formula  space group  case  method  result
NaGeSb  P63mc, #186  -  DFT-PBEsol  unit-cell parameter a 4.036 Å; c-axis length 11.65 Å; calculated density 4.393 g cm⁻³; mean nearest-neighbour (NN) spacing 2.845 Å; minimum atomic pair distance r_min 2.697 Å
hafnium zirconium sulfide (Hf3ZrS8)  -  Se dopant on a S site (next to 2 Hf and 1 Zr) in a sheet, 1 in 24  DFT-HSE06  unit-cell parameter a 7.288 Å; thickness between the outermost atoms 3.073 Å; average of the 3 shortest interatomic distances from the doping site 2.675 Å; relative change in area per atom 0.260 %
Zr3NbC2N2  P-6m2, #187  W dopant on a Nb site, 1 in 4  DFT-r2SCAN  unit-cell parameter a 3.183 Å; c-axis length 10.92 Å; average of the 6 shortest interatomic distances from the doping site 2.213 Å; relative change in volume per atom -0.765 %
YSc2AlN4  Cmmm  Se substituting for N (next to 1 Al, 4 Sc and 1 Y), 1 in 16  DFT-r2SCAN  unit-cell parameter a 6.413 Å; lattice parameter b 9.271 Å; c-axis length 3.222 Å; average of the 6 shortest interatomic distances from the doping site 2.505 Å; relative change in volume per atom 4.891 %
zirconium niobium telluride (Zr3NbTe8)  R-3m, #166  Al dopant on a Nb site, 1 in 4  r²SCAN+D3(BJ)  unit-cell parameter a 7.842 Å; c-axis length 20.90 Å; average of the 6 shortest interatomic distances from the doping site 2.823 Å; relative change in volume per atom 0.948 %
TlAsTe2  R3m, #160  -  DFT-HSE06  unit-cell parameter a 4.188 Å; c-axis length 24.48 Å; calculated density 7.163 g cm⁻³; mean nearest-neighbour (NN) spacing 2.999 Å; minimum atomic pair distance r_min 2.867 Å
HfSn2S2Se4  -  freestanding sheet  DFT-HSE06  unit-cell parameter a 3.751 Å; lattice parameter b 19.59 Å; thickness between the outermost atoms 3.193 Å
LaAuCu4 intermetallic  F-43m, #216  Ag dopant on an Au site, 1 in 4  DFT-r2SCAN  unit-cell parameter a 7.242 Å; average of the 16 shortest interatomic distances from the doping site 3.030 Å; relative change in volume per atom 0.166 %
barium indium telluride (BaIn2Te4)  Cccm, #66  Se dopant on a Te site (site 1 of 2), 1 in 16  DFT-HSE06  unit-cell parameter a 7.187 Å; lattice parameter b 12.16 Å; c-axis length 12.31 Å; average of the 2 shortest interatomic distances from the doping site 2.630 Å; relative change in volume per atom -0.996 %
FePtPdNi5 intermetallic  P4/mmm, #123  Al dopant on a Ni site (next to 4 Fe and 8 Ni), 1 in 20  DFT-PBEsol  unit-cell parameter a 3.690 Å; c-axis length 6.920 Å; average of the 12 shortest interatomic distances from the doping site 2.522 Å; relative change in volume per atom 0.514 %
A15 trichromium silicide  -  In dopant on a Cr site, 1 in 24  DFT-r2SCAN  unit-cell parameter a 4.523 Å; average of the 14 shortest interatomic distances from the doping site 2.695 Å; relative change in volume per atom 2.926 %
SrMg2Cu2Sn2 intermetallic  R-3m, #166  Ag dopant on a Mg site, 1 in 8  DFT-r2SCAN  unit-cell parameter a 4.514 Å; c-axis length 26.67 Å; average of the 10 shortest interatomic distances from the doping site 2.914 Å; relative change in volume per atom -0.671 %
P-Ti3AlC  -  Mg dopant on an Al site, 1 in 8  DFT-r2SCAN  unit-cell parameter a 4.176 Å; average of the 12 shortest interatomic distances from the doping site 3.009 Å; relative change in volume per atom 0.652 %
lithium zinc nitride (Li4ZnN2)  R-3m, #166  -  DFT-HSE06  unit-cell parameter a 3.597 Å; c-axis length 19.12 Å; calculated density 2.817 g cm⁻³; mean nearest-neighbour (NN) spacing 1.959 Å; minimum atomic pair distance r_min 1.838 Å
akimotoite (magnesium metasilicate)  R-3, #148  Ge dopant on a Mg site, 1 in 8  DFT-r2SCAN  unit-cell parameter a 4.747 Å; c-axis length 13.88 Å; average of the 6 shortest interatomic distances from the doping site 2.256 Å; relative change in volume per atom 3.029 %
Tl2CrFeF6  I4/mmm  Zn substituting for Tl, 1 in 6  DFT-r2SCAN  unit-cell parameter a 5.870 Å; c-axis length 8.417 Å; average of the 12 shortest interatomic distances from the doping site 3.010 Å; relative change in volume per atom -3.609 %